First-principles data

Calculations on a Ti atom occupying an In lattice site (Ti(In)) in ordered In0.125Al0.875N [Cm] (an ordered alloy, with the pure elements as reservoirs) with rev-vdW-DF2 with HSE06 band edges (remark: not checked against measurements) yield a formation energy ΔEf with the Fermi level at the center of the bandgap of -3.80 eV and a stable charge state q at midgap EF of 1 e.